Simulation summary

Y8Te [P-62m], neutral Te self-interstitial (Te_i), periodic cell with 27 atoms by LDA -> density of states within about 0.4 eV of the Fermi level 1.236 states/eV per atom
ZrTaIr6 [P4/mmm], neutral Ta vacancy, 32-atom cell by r2SCAN -> density of states within about 0.4 eV of the Fermi level 0.711 states/eV per atom
ZrMn6Ge6 [P6/mmm], Ga-for-Ge substitution (GaGe) (site 2 of 3), with 5.56% gallium by HSEsol (remark: doubtful: the cell isn't fully relaxed) -> density of states within about 0.4 eV of the Fermi level 0.448 states/eV per atom, spin polarisation near the Fermi level -31.39 %, net spin moment of the cell 61.34 μB, largest spin moment on one atom 3.652 μB
Fe6CoPt [I4/mmm], Cu-for-Pt substitution (CuPt), 1 out of 4 by r2SCAN -> density of states within about 0.4 eV of the Fermi level 0.433 states/eV per atom, spin polarisation near the Fermi level -40.21 %, net spin moment of the cell 74.82 μB, largest spin moment on one atom 2.910 μB
Ti3Cu2O [P4_132], Mn-for-Cu substitution (MnCu), 1 out of 8 by r2SCAN+rVV10 (remark: doubtful: the cells may be in different spin or electronic states, so their differences needn't come from the stated change) -> density of states within about 0.4 eV of the Fermi level 0.768 states/eV per atom
Sc6Al2CN [Fm-3m], neutral Sc-on-Al antisite (ScAl), periodic cell with 40 atoms by PBEsol -> density of states within about 0.4 eV of the Fermi level 0.565 states/eV per atom
TaNb7N4 [P3m1], neutral Nb-on-Ta antisite, 48-atom cell by HISS -> density of states within about 0.4 eV of the Fermi level 0.336 states/eV per atom
Au4Sn [I4/m] by PBEsol -> density of states within about 0.4 eV of the Fermi level 0.306 states/eV per atom
La6Ge2AsTe3 [P-1], neutral La vacancy (VLa) (next to 2 As, 1 Ge and 3 Te), periodic cell with 36 atoms by TM (remark: doubtful: the average over energy may be far from the value at the Fermi level itself, and can even change the other way) -> density of states within about 0.4 eV of the Fermi level 0.368 states/eV per atom
Sc3Ni7P4 [C2/m], Pt substituting for Ni (site 2 of 4), 1 in 14 by optB88-vdW -> density of states within about 0.4 eV of the Fermi level 0.594 states/eV per atom
L21 NbCo2Al, neutral H at an interstitial site (H_i), periodic cell with 32 atoms by LDA -> density of states within about 0.4 eV of the Fermi level 0.776 states/eV per atom, spin polarisation near the Fermi level -7.17 %, net spin moment of the cell 13.04 μB, largest spin moment on one atom 0.859 μB
Ir3Co5 [I4/mmm], Al-for-Co substitution (AlCo) (next to 8 Co and 4 Ir), 1 out of 20 by PBEsol -> density of states within about 0.4 eV of the Fermi level 1.337 states/eV per atom, spin polarisation near the Fermi level -11.72 %, net spin moment of the cell 24.59 μB, largest spin moment on one atom 1.847 μB
LaY5Sb6 [C2/m] by r2SCAN -> density of states within about 0.4 eV of the Fermi level 0.112 states/eV per atom
YMnPt6 [P4/mmm] by r2SCAN -> density of states within about 0.4 eV of the Fermi level 0.674 states/eV per atom, spin polarisation near the Fermi level 7.85 %, largest spin moment on one atom 4.080 μB
TiRe3Pd10Cu2 [Pmmm] by PBEsol -> density of states within about 0.4 eV of the Fermi level 1.177 states/eV per atom, spin polarisation near the Fermi level 3.87 %, largest spin moment on one atom 1.887 μB, energy of mixing from Ti2Pd5Cu and Re2Pd5Cu in the I4/mmm structure 3.410 meV/atom
Ti2NbSn [P4/mmm], neutral Sn vacancy (VSn), periodic cell with 32 atoms by r2SCAN -> density of states within about 0.4 eV of the Fermi level 0.953 states/eV per atom
2H-niobium disulfide by LDA -> density of states within about 0.4 eV of the Fermi level 0.721 states/eV per atom
Pd5Al6 [C2/m] by LDA -> density of states within about 0.4 eV of the Fermi level 0.321 states/eV per atom
VCr2Mn [F-43m] by r2SCAN (remark: doubtful) -> density of states within about 0.4 eV of the Fermi level 0.292 states/eV per atom, spin polarisation near the Fermi level 30.51 %, largest spin moment on one atom 2.873 μB
Sr8PtBi5 [I-4], neutral Sr vacancy (VSr) (9-fold site), periodic cell with 28 atoms by PBEsol -> density of states within about 0.4 eV of the Fermi level 0.356 states/eV per atom
Ca3YPt4 [I4/mmm] by HSEsol -> density of states within about 0.4 eV of the Fermi level 0.262 states/eV per atom
MnGaGe [P4/nmm], Rh substituting for Mn, 1 in 8 by r2SCAN -> density of states within about 0.4 eV of the Fermi level 0.436 states/eV per atom, spin polarisation near the Fermi level 11.15 %, net spin moment of the cell 17.65 μB, largest spin moment on one atom 2.836 μB
HfCo4Ag [F-43m], Ni-for-Co substitution (NiCo), 1 out of 16 by HISS -> density of states within about 0.4 eV of the Fermi level 0.292 states/eV per atom, spin polarisation near the Fermi level 8.77 %, net spin moment of the cell 26.67 μB, largest spin moment on one atom 2.083 μB
Sc3AsTe3 [P2_1/m] by r2SCAN -> density of states within about 0.4 eV of the Fermi level 0.163 states/eV per atom